- a shorted capacitor of wurtzite Al0.67Sc0.33N (0001) between Al(111) electrodes, 8 cation planes thick, ordered alloy with zigzag chains of the rarer cation, fcc Al strained to fit the film, abrupt single-domain model, with 2/3 N added for each outermost cation at its top interface, polarized away from the top interface: PBEsol on r2SCAN+rVV10 geometries (remark: not checked against measurements; an electrode reconstructed) out-of-plane electric field in the film (negative if it opposes the polarization) 0.4 MV/cm
- antipolar orthorhombic (Pbca) HfO2 with Sr on 3.12% of the cation sites and compensating vacancies on 1.56% of the O sites, stress-free, one quasi-random Hf31SrO63 cell: PBEsol (remark: not checked against measurements) energy relative to the polar Pca21 phase -16.0 meV per formula unit
- bond-breaking step HCOOH* → COOH* + H* on bromine-precovered molybdenum (110), 5.3 Br nm⁻², lateral cell area: 1.12 nm²: harmonic transition-state theory on optB88-vdW//rev-vdW-DF2 (remark: the same calculation in rev-vdW-DF2 missed its lab check on clean surfaces' barriers; the barrier may be too high, as the path starts above the reactants' lowest state; the layer rearranges into a higher form than its reference, and a lower one may exist; any barrier to entering the layer is left out) log10 of the reaction probability per collision from the gas (300 °C, if the layer doesn't block it) 0.0
- first transition state in the aqueous cleavage of the Ta-N bond of TaO(OH)2-NHTaO(OH)2 (a cluster model of the oxidised surface of a nitride of Ta) by F⁻, 3 further explicit waters, etchant at 1 mol/L, a path on which the metal first binds the new group; at this point: Ta-F forms and H transfer: B3LYP-D4/C-PCM Ta-N distance (bond to the leaving group) 2.263 Å, magnitude of the imaginary frequency 92 cm-1, Ta-F distance (forming bond) 2.961 Å, angle between the forming bond and the bond to the leaving group 91 degrees
- α-cristobalite SiO2(101) with 4.9 single silanols per nm², reaction O-H* + HfBr4 → O-HfBr3* + HBr (first ligand exchange), 1.63 nm² cell: transition-state theory on ωB97M-V//r2SCAN+rVV10 (remark: r2SCAN+rVV10 missed its lab check on barriers; a lower path may exist) log10 of the rate constant of crossing the barrier in s⁻¹ (from the adsorbed state, 400 °C) 7.3
- SiCl$_4$ on Ru(0001) precovered with 0.25 ML O in hcp sites, (2×2) cell, intact molecule, surface coverage 0.99 nm^-2: RPA@PBEsol//r2SCAN+rVV10 (remark: not checked against measurements; at best metastable, as a reacted form is lower in r2SCAN+rVV10) adsorption energy (negative if bound) -0.55 eV
- splitting of a free SiH$_2$F molecule into neutral SiHF and H fragments: B2GP-PLYP-D3(BJ)//ωB97X-D3(BJ) (remark: not checked against measurements) bond dissociation energy at 0 K 2.48 eV
- anatase TiO2 with 1 Ga for Ti and 1 Ta for Ti in 16 formula units, lowest arrangement found, stress-free: LDA (remark: the same calculation in r2SCAN+rVV10 missed its lab check; these methods wrongly put other TiO2 phases below rutile) energy relative to the rutile phase -16.1 meV per formula unit
- pristine (001) facet of C54-type TiSi$_2$, surface Ti atom (bonded to 8 Si, and to I of the adsorbate; 0.1 Å above the adsorbate-free surface's top heavy atom; one of 2 alike) beside intact adsorbed HfI4, areal coverage of 0.64 per square nanometer: PBEsol ΔSCF on r2SCAN+rVV10 geometries (remark: its lab check passed, but had no case like this; the thin slab distorts; the surface is metastable, as it has a lower form) core-level Ti 2p3/2 binding-energy shift (relative to the substrate's own line) 0.56 eV
- C$_2$H$_2$ adsorbate on the Hf/N-terminated HfN(100) facet: optB88-vdW//rev-vdW-DF2 (remark: the same calculation in rev-vdW-DF2 missed its lab check on binding energies; the program warned about an electronic state) harmonic free energy of adsorption at 10 Pa (200 °C) -0.79 eV, harmonic free energy of adsorption at 10 Pa (300 °C) -0.54 eV, harmonic free energy of adsorption at 10 Pa (400 °C) -0.30 eV
- O-modified Cl:Si$_{0.5}$Ge$_{0.5}$(100)-(2×1) (19.6 O adsorbed per nm², initially one Cl per dimer atom), A = 1.23 nm² per surface cell: rev-vdW-DF2//r2SCAN+rVV10 (remark: a rebuilt layer, which a real surface needn't reach; one random arrangement of the alloy; r2SCAN+rVV10 missed its lab check on level shifts) shift of the vacuum level from the unmodified surface (against the potential deep in the slab) -0.46 eV
- bcc Ta, Al–vacancy pair (Al$_{\mathrm{Ta}}$–V$_{\mathrm{Ta}}$), in the lowest-energy configuration along its migration path: r²SCAN (remark: a rival form or path lies close; the same calculation in PBEsol missed its lab check) lowest principal value of the elastic dipole (positive if it expands the crystal) -14.1 eV, middle principal value of the elastic dipole (positive if it expands the crystal) -14.1 eV, highest principal value of the elastic dipole (positive if it expands the crystal) -12.5 eV
- hexagonal GaN, complex of a B substitutional on Ga and a F substitutional on N (B$_{\mathrm{Ga}}$–F$_{\mathrm{N}}$), charge 0, C3v symmetry, local vibrational mode: the 2nd highest of 5, 2-fold degenerate: r²SCAN (remark: may lie within the host's longitudinal optical band) share of the mode's kinetic energy (on the defect's B) 0.45, share of the mode's kinetic energy (on an N 1.62 Å from the defect's B) 0.13, share of the mode's kinetic energy (on an N 1.61 Å from the defect's B, the higher in share of 2 such) 0.08, share of the mode's kinetic energy (on an N 1.61 Å from the defect's B, the lower in share of 2 such) 0.08, share of the mode's kinetic energy (on the defect's F) 0.03
- 2H polytype of MoSe$_2$ (P63/mmc) with vanadium replacing 12.5% of the molybdenum (2.0×10²¹ dopant atoms per cm³), bulk layered host at its undoped r2SCAN+rVV10 lattice constants, regularly spaced neutral dopants, without spin-orbit effects: LAK on r2SCAN+rVV10 geometries (remark: the same calculation in HSE06 missed its lab check) optical effective mass (undoped host with as many holes in rigid bands) 1.05 m_e, unscreened plasma energy (undoped host with as many holes in rigid bands) 1.63 eV
- gaseous cyclo[C(O)CH2CHCHCHCHCHCH], 10 Pa in 100 Pa N$_2$: unimolecular rate theory on ωB97M-V//PBE0-D3(BJ) (remark: this method missed its lab check on main-group rates; faster routes may be missing; a species has a lower, rearranged form) log10 of an upper bound on the total one-step unimolecular decomposition rate in s⁻¹ (100 °C) -34.9, log10 of an upper bound on the total one-step unimolecular decomposition rate in s⁻¹ (200 °C) -24.0, log10 of an upper bound on the total one-step unimolecular decomposition rate in s⁻¹ (300 °C) -16.9, log10 of an upper bound on the total one-step unimolecular decomposition rate in s⁻¹ (400 °C) -11.9, temperature at which an upper bound on the total one-step unimolecular decomposition rate reaches 0.01 s⁻¹ 755 °C
- Ga$_2$O$_3$ in the amorphous phase, O atom (bonded to 3 Ga; 2.67 Å from the defect) at an O vacancy (charge 0; the missing O was bonded to 3 Ga; nearest metals Ga at 1.3 Å, Ga at 1.8 Å, Ga at 1.9 Å, Ga at 3.2 Å and Ga at 3.4 Å): r²SCAN (remark: not checked against measurements; a learned potential made the glass; includes a lasting rearrangement of the glass; with the core hole its sign may differ) initial-state O 1s binding-energy shift (relative to its element's mean in the defect-free film) -0.23 eV, initial-state O 1s binding-energy shift (relative to the same atom without the defect) -0.07 eV
- freestanding (001)-oriented tetragonal ZrO$_2$ (P42/nmc) thin film with a thickness of 6 cation layers, reference cell for hkl: 3.6 × 3.6 × 5.2 Å, adsorbate loading per face: 1 HCl per 26 Å²: PBEsol on r2SCAN+rVV10 geometries (remark: not checked against measurements; the film left that phase as it relaxed, and what it became depends on the search) excess energy per surface area (mean of both faces, relative to the crystal and free HCl at 0 K) 0.240 J/m², energy relative to the bulk monoclinic (P21/c) phase and free HCl at 0 K 143.1 meV per cation, energy change from the bare film (per HCl taken up, negative if favorable) -1.797 eV
- ZnMe2 adsorbed on bare CoSi2(111), ending in a Si-Co-Si trilayer, intact molecule, surface coverage 0.91 nm^-2: vdW-DF2 (remark: not checked against measurements; at best metastable, as a reacted form is lower in r2SCAN+rVV10) adsorption energy (negative if bound) -0.34 eV
- clean (100)-oriented TiN surface, tricarbonyl(trimethylenemethane)ruthenium adsorbed on a full inhibitor layer of CF3COOH (bound by CF3COOH → C2O2F3* + ½ H2; 5.6 per nm²), less one molecule per cell,, slab cell with a surface area of 1.78 nm²: transition-state theory on optB88-vdW//r2SCAN+rVV10 (remark: not checked against measurements; its electronic state is in doubt; with estimated vibrations) Arrhenius activation energy of molecular desorption (250 °C) 0.69 eV, log10 of the rate constant of molecular desorption in s⁻¹ (150 °C) 9.3, log10 of the rate constant of molecular desorption in s⁻¹ (250 °C) 10.9, log10 of the rate constant of molecular desorption in s⁻¹ (350 °C) 12.0
- Zn-site-doped InGaZnO$_4$ (R3m, Hf/(Hf + Zn) = 6.25 at.%, N_Hf = 7.7×10²⁰ cm⁻³), Ga and Zn on separate crystal planes, periodically arranged neutral dopants, cell fixed to the undoped r2SCAN one, spin-orbit interaction omitted: LAK on r2SCAN geometries (remark: the same calculation in HSE06 missed its lab check) Fermi level above the valence band edge 3.398 eV, rise of the absorption edge 1.443 eV, optical effective mass of the electrons 0.499 m_e, unscreened plasma energy 2.06 eV
- an O vacancy with added H near the interface of amorphous HfO2 on amorphous SiO2, 1.2 Å into the amorphous HfO2 from interface 1: HSE06 (remark: one site in one model; a metastable level; the passivant doesn't stay bonded at the defect; this method missed its lab check) transition level above valence band of amorphous HfO2 (+2/+1) 1.59 eV
- H interstitial in amorphous In-Zn-O (In:Zn = 1:3), charge state +1, present as –OH, cation shell of O: Zn (1.98 Å), In (2.17 Å), Zn (2.33 Å), second O neighbor of H at 1.75 Å: r²SCAN (remark: a learned potential made the glass; this method's wavenumbers just missed their lab check) harmonic O-H stretch wavenumber 3117 cm-1, O-H bond length 0.996 Å, Bader charge of H 0.61 e
- gaseous FeMe2, name: dimethyliron: ωB97M-V without VV10//ωB97X-D3(BJ) dipole moment 0.30 D
- HiPr-amd adsorbed on Ni-terminated δ-Ni2Si(100) (axes b < a < c), HiPr-amd: N,N'-diisopropylacetamidine: detailed balance with unit sticking on optB88-vdW//rev-vdW-DF2 (remark: the same calculation in rev-vdW-DF2 missed its lab check on binding energies) log10 of the desorption rate constant in s⁻¹ (200 °C) -1.5, log10 of the desorption rate constant in s⁻¹ (300 °C) 2.2, log10 of the desorption rate constant in s⁻¹ (400 °C) 4.8